With r²SCAN, we obtain for TiO2 (titanium oxide) (P4_2/mnm) (rutile-type structure, uniaxial tension along [001], other stresses relaxed) (remark: past the first instability in r2SCAN) a shortest Ti-O distance (among the unstrained crystal's neighbours, at the highest stress) of 1.82 Å and a longest Ti-O distance (among the unstrained crystal's neighbours, at the highest stress) of 2.32 Å.